Simulation summary

Within r2SCAN+U+rVV10, Hg2V3Br8 in #12 is found to have a Hg 5d electron count per atom (filled states) of 10, a Hg 5d-band center vs. EF (occupied states) of -4.51 eV, a V 3d electron count per atom (filled states) of 3.5, a V 3d-band center vs. EF (occupied states) of -1.98 eV, a Br 4p electron count per atom (filled states) of 5.4 and a Br 4p-band center vs. EF (occupied states) of -3.21 eV.
Ru2HfSi in P4/mmm was studied in r²SCAN, where its σ_abs/V for a small spherical nanoparticle in water at λ = 400–700 nm equals 7.8 μm²/μm³ and its σ_abs/V for a small spherical nanoparticle in water at λ = 700–1350 nm equals 3.5 μm²/μm³.
Within r²SCAN, YHfRh in #74 is found to have an Y 4d electron count per atom (filled states) of 2.1, an Y 4d-band center vs. EF (occupied states) of -1.81 eV, a Hf 5d electron count per atom (filled states) of 3.0, a Hf 5d-band center vs. EF (occupied states) of -1.91 eV, a Rh 4d electron count per atom (filled states) of 8.3 and a Rh 4d-band center vs. EF (occupied states) of -2.80 eV.
Within r²SCAN, Nb2Co3Ru3 in #47 is found to have a Nb 4d electron count per atom (filled states) of 4.2, a Nb 4d-band center vs. EF (occupied states) of -3.02 eV, a Co 3d electron count per atom (filled states) of 7.7, a Co 3d-band center vs. EF (occupied states) of -2.38 eV, a Ru 4d electron count per atom (filled states) of 7.3 and a Ru 4d-band center vs. EF (occupied states) of -2.84 eV.
Within r2SCAN+U, α-VO(TeO3) is found to have an EFG Vzz (V) of 2.83 ×10²¹ V/m², an electric field gradient asymmetry η at the vanadium nucleus of 0.64, a magnitude of the V quadrupole coupling constant of 3.56 MHz, a highest-frequency V NQR line of 0.731 MHz, an EFG Vzz (Te) of -42.7 ×10²¹ V/m² and an electric field gradient asymmetry η at the tellurium nucleus of 0.21.
Ta2Nb4Si5 in #72 was studied in r²SCAN, where its electronic density of states at the Fermi level N(EF) equals 0.46 per eV per atom.
BaNiCuSi in P-6m2 was studied in r²SCAN, where its σ_abs/V for a small spherical nanoparticle in water at λ = 400–700 nm equals 30 μm²/μm³ and its σ_abs/V for a small spherical nanoparticle in water at λ = 700–1350 nm equals 6.1 μm²/μm³.
La2In3Sn in #25 was studied in r²SCAN, where its reflectance trough wavelength equals 520 nm and its reflectivity at the dip equals 45 %.
Within r²SCAN, Ta4C2N in R-3m is found to have a CIELAB lightness L* of 78, a color coordinate a* of -1, a b* value of 3 and a chroma in the CIE L*a*b* colour space of 3.
Ba2Pt2Al in R-3m was studied in r2SCAN+rVV10, where its interband imaginary permittivity ε″ at 0.5 eV equals 39, its interband imaginary permittivity ε″ at 0.75 eV equals 31, its interband imaginary permittivity ε″ at 1 eV equals 23, its interband imaginary permittivity ε″ at 1.25 eV equals 20, its interband imaginary permittivity ε″ at 1.5 eV equals 15 and its interband imaginary permittivity ε″ at 2 eV equals 9.3.
Ca2CuUS5 in #36 was studied in HSE, where its calculated band gap Eg equals 1.55 eV.
CaMgAg2Ga2 in P-3m1 was studied in r²SCAN, where its reflectance trough wavelength equals 520 nm and its reflectivity at the dip equals 48 %.
C24H34N2O12 in #2 was studied in r2SCAN+rVV10, where its mean C Bader volume equals 9.7 Å3, its mean H Bader volume equals 4.6 Å3, its mean O Bader volume equals 17.3 Å3 and its mean N Bader volume equals 12.9 Å3.
Ca2AgSi2 in #12 was studied in r²SCAN, where its mean Ca Bader volume equals 14.4 Å3, its mean Ag Bader volume equals 24.3 Å3 and its mean Si Bader volume equals 28.5 Å3.
C26H14Cl2N2O4 in P-1 was studied in r2SCAN+rVV10, where its formation energy from the elements equals -0.05 eV per atom.
Within r²SCAN, Ca2YPt2 in #127 is found to have a mean Ca Bader volume of 14.3 Å3, a mean Y Bader volume of 24.4 Å3 and a mean Pt Bader volume of 34.2 Å3.
Within r2SCAN + SOC, FrCuBr2 in #84 is found to have a magnitude of the valence-band spin splitting of 0.00 meV, a spin-splitting parameter α of the valence band of 0.00 eV Å, a conduction-band spin splitting Δc of 0.00 meV and a spin-splitting coefficient α for conduction electrons of 0.00 eV Å.
Within r²SCAN, WRh4Pt4 in #1 is found to have an unscreened free-electron (Drude) plasma energy of 3.85 eV, a minimum Drude plasma frequency over polarization directions of 3.34 eV, a −Re(ε)/Im(ε) at a wavelength of 633 nm of 0.50, a solar absorptivity of the opaque material of 24 %, a visible light transmittance of a 10 nm film of 10 % and a width of the photon-energy range with hyperbolic dispersion of 0.00 eV.
Within r²SCAN, K2Cu3As4O12 in C2/m is found to have a ∂Eg/∂p of -3.3 meV/GPa, a calculated slope of Eg versus the natural logarithm of volume of 0.13 eV, a calculated change in the smallest direct energy gap per unit volumetric strain of 0.12 eV, a d(log moment)/d(log volume) of -0.03 and a bulk modulus of 39.3 GPa.
Within r²SCAN, SrAg4Ga2 in #65 is found to have a shortest Ga–Ga distance of 2.55 Å, a nearest-neighbour Ag–Ga distance of 2.63 Å and a nearest-neighbour Sr–Ag distance of 3.43 Å.
Y6Te5Se in C2/m was studied in r2SCAN+rVV10, where its interband imaginary permittivity ε″ at 3 eV equals 2.6 and its interband imaginary permittivity ε″ at 5 eV equals 8.8.
Li6TiI8 in #166 was studied in r2SCAN+U+rVV10 shifted to the HSE06 gap, where its optical absorption edge at 10 μm⁻¹ (direct transitions only) equals 5.16 eV, its direct optical absorption coefficient α at λ = 589 nm equals 0.00 per μm and its ideal solar cell efficiency for a 0.5 μm thick absorber with direct absorption only equals 0.6 %.
Within r2SCAN+rVV10, Ca2CdSb2 in Pnma is found to have a mean net atomic charge of Ca from Bader analysis of 1.41 e, a mean net atomic charge of Cd from Bader analysis of 0.09 e and a mean net atomic charge of Sb from Bader analysis of -1.46 e.
Cd3GeBr8 in #166 was studied in r2SCAN+rVV10, where its nearest-neighbour Cd–Br distance equals 2.78 Å and its nearest-neighbour Ge–Br distance equals 2.81 Å.
Within r2SCAN+rVV10, C10H6CdN10O6 in #15 is found to have a mean Cd Bader volume of 14.7 Å3, a mean C Bader volume of 8.3 Å3, a mean O Bader volume of 15.7 Å3, a mean N Bader volume of 12.0 Å3 and a mean H Bader volume of 6.0 Å3.
LaNb3O9 in #12 was studied in r²SCAN, where its O 2p electron count per atom (filled states) equals 4.8 and its DOS-weighted average of E − E_VBM over occupied O 2p states equals -2.38 eV.
Within r²SCAN, Sc2CoZn in P4/mmm is found to have a plasma frequency ωp of 4.07 eV, a root-mean-square Fermi velocity of 4.60 ×10⁵ m/s, an electrical resistivity times electron MFP of 14.4 ×10⁻¹⁶ Ω m², a lowest free-carrier plasma energy of 2.72 eV, a ħω_p (max) of 4.60 eV and a product of resistivity and electron mean free path along the most favourable axis of 11.6 ×10⁻¹⁶ Ω m².
Within r²SCAN, TaV4Fe5 in P4/mmm is found to have a plasma frequency ωp of 4.27 eV, a root-mean-square Fermi velocity of 3.39 ×10⁵ m/s, an electrical resistivity times electron MFP of 9.89 ×10⁻¹⁶ Ω m², a lowest free-carrier plasma energy of 3.34 eV, a ħω_p (max) of 4.67 eV and a product of resistivity and electron mean free path along the most favourable axis of 8.50 ×10⁻¹⁶ Ω m².
Within r²SCAN, inverse perovskite Sc3AlC is found to have an electronic density of states at the Fermi level N(EF) of 0.094 per eV per atom.
Within r2SCAN+rVV10, the 119Sn Mössbauer spectrum of K4Sr2SnP4 in Cc is found to have a Sn isomer shift relative to CaSnO3 or SnO2 of 1.47 mm/s, a ΔEQ(Sn) of 0.32 mm/s, an EFG Vzz (Sn) of -3.54 ×10²¹ V/m² and an electric field gradient asymmetry η at the tin nucleus of 0.74.
Within r²SCAN, TiV2Si6 in C222 is found to have a cell volume per atom of 13.0 Å3/atom.
MgHf2Nb in P4/mmm was studied in r²SCAN, where its electronic density of states at the Fermi level N(EF) equals 1.08 per eV per atom.